Compound & Space group & System & Theory & Remark & Result \\
\hline
V_O near the a-SiO$_2$/1L-MoS$_2$ interface & - & z = 7.5 Å into a-SiO$_2$ (z = 0 at interface 1), bonding neighbors: 2 Si & HISS & one site in one model; shallow levels aren't counted; includes a wider rearrangement of the stack & stable charge q (E$_F$ at the ML MoS$_2$ VBM) 2 e; charge state with the lowest formation energy for E$_F$ at the CBM of ML MoS$_2$ 0.00 e \\
rutile GeO$_2$ & - & Cr$_{\mathrm{Ge}}$ center, charge -1, spin 3/2, about D2h symmetry, nucleus: O with 3 Ge at 1.87 to 1.92 Å, 3.94 Å from the atom with the most spin, mean of 8 alike & DD-PBE0 on HSE06 geometries & - & isotropic part of the ¹⁷O hyperfine tensor -0.37 MHz; anisotropic ¹⁷O hyperfine coupling constant b (A∥ = a + 2b) -0.20 MHz; ¹⁷O quadrupolar coupling constant C$_Q$ 7.98 MHz; ∫(ρ↑ − ρ↓) dV over the atom's Voronoi cell 0.001 electrons \\
vitreous Nb$_2$O$_5$ & - & reaction Nb-O + CH3OH → Nb-OCH3 + H-O of one molecule with one Nb-O bond, for one 3.39 Å Nb–O bond chosen for its low-energy transition state, attacked Nb coordinated by 5 O, leaving O by 2 Nb, Nb–O–Nb angles 113° and 134° to that bond & transition-state theory on r2SCAN+rVV10 & not checked against measurements; a learned potential made the glass; other bonds change too; may be several orders of magnitude too high; the search is unsure in glasses with a metal; rough, as the saddle's unstable mode wasn't resolved; the attacked bond doesn't fully break; no tunnelling or back reaction & common logarithm of the rate constant in s⁻¹ at T = 25 °C, given a molecule neighboring the bond 9.2 \\
C dangling bond (backed by three Si, a C adatom over a second-layer C) near the interface of SiO2 on the polar faces of 4H-SiC (model 2) & - & 0.5 Å into the amorphous SiO2 from interface 1, the Si face, (0001), of 4H-SiC against SiO2, total charge 0, reaction: C• + H2 → C-H + H & LC-ωPBE & one path at one site in one model; the released atom ends up bonded, not free; the same calculation in HSE06 missed its lab check & forward energy barrier 0.34 eV; reverse energy barrier 3.32 eV; energy of reaction (final minus initial state) -2.98 eV \\
β-Ga2O3 & C2/m & Cd on Ga's site, charge 0, spin 1/2, on the Ga site with 6 O at a mean 2.00 Å, about C1 symmetry, nucleus: Cd with 6 O at 2.11 to 2.26 Å, part of the defect, 2.17 Å from the atom with the most spin & DD-PBE0 on HSE06 geometries & the isotropic part lacks core polarization & A$_{iso}$(¹¹¹Cd) 437 MHz; ¹¹¹Cd dipolar hyperfine constant A$_{dip}$ (A∥ = A$_{iso}$ + 2A_dip) -55.8 MHz \\
TS of the protolysis Ta(OH)$_3$Br$_2$(g) + H$_2$O(g) → Ta(OH)$_4$Br(g) + HBr(g) & - & singlet channel, step 2 out of 2 & ωB97X-D3(BJ) & - & Ta-Br bond length (bond that breaks during the reaction) 4.09 Å; Ta–Br Mayer BO (bond cleaved in the reaction) 0.04; H-O bond length (bond that breaks during the reaction) 1.30 Å; H–O Mayer BO (bond cleaved in the reaction) 0.32; r(Ta–O) for the bond made in the reaction 2.05 Å; Mayer bond order of the Ta–O bond formed in the reaction 0.74 \\
Co & P6$_3$/mmc, No. 194 & under uniaxial strain perpendicular to (10$\bar{1}$0), in-plane lattice parameters fixed & r2SCAN meta-GGA & not checked against measurements; this functional wrongly puts hcp cobalt above fcc, which may make its peak early; in PBEsol an instability sets in before the peak & uniaxial-strain ideal strength σ$_{ideal}$ at the first Cauchy stress maximum 32.2 GPa; nominal tensile strain at the stress maximum 36 % \\
single indium adatom on a bare RuAl(110) surface & - & - & rev-vdW-DF2 & - & closest Ru separation at the diffusion saddle point (lowest-barrier hop) 2.58 Å; adatom height at the transition state of the easiest hop, relative to the clean surface's outermost atom 2.57 Å; Bader charge at the transition state for the most favourable hop 0.38 e; magnitude of the adatom's Hirshfeld spin moment at the transition state of the lowest-barrier hop 0.00 μB \\